{"compound": "Al(Me-amd) adsorbed on Cu(111)", "system": "Me-amd: N,N'-dimethylacetamidinate", "method": "rev-vdW-DF2", "closest Al(ads)–Cu(surf) contact [Å]": 2.42, "internal Al-N bond length of the adsorbate [Å]": 1.93, "largest C-N bond length inside the adsorbate [Å]": 1.45, "internal Al-C bond length of the adsorbate [Å]": 2.34, "C–C bond length in the adsorbate [Å]": 1.49}
{"compound": "a-SiO₂ on a-InGaZnO₄", "system": "added O atom (bonded to 1 O at 1.41 Å, 1 Zn at 2.01 Å and 1 In at 2.33 Å; 6.2 Å into the amorphous InGaZnO4 from the interface) at interstitial O (charge +2; 6.2 Å into the amorphous InGaZnO4 from the interface) in a stack", "method": "HSE06 ΔSCF", "remark": "atoms' shifts narrowly missed their lab check; one small model of the interface; includes a wider rearrangement of the stack; an unsure alignment; atoms move off their sites", "E_B − ⟨E_B⟩ for O 1s (average taken inside the amorphous InGaZnO₄ without the defect) [eV]": 2.42}